Computed values

Q: What does DFT (PBEsol) give for Rb5AgO2S [P4/mmm]?
A: The Hill-averaged shear modulus G_H is 9.82 GPa, the Young's modulus (Voigt–Reuss–Hill average) is 25.93 GPa, the C11 is 43.83 GPa, the C12 is 7.65 GPa, the C13 is 14.65 GPa and the C33 is 60.03 GPa.

Q: What does PET-MAD-S 1.6 (machine-learned potential) give for ScAuGa [Pnma]?
A: The Hill-averaged shear modulus G_H is 36.61 GPa, the Young's modulus (Voigt–Reuss–Hill average) is 97.73 GPa, the highest zone-center phonon frequency of the computed cell is 243.9 cm^-1, the Poisson's ratio (Voigt–Reuss–Hill average) is 0.335, the v_L (polycrystal) is 3.947 km s⁻¹ and the aggregate shear-wave velocity V_S is 1.967 km s⁻¹.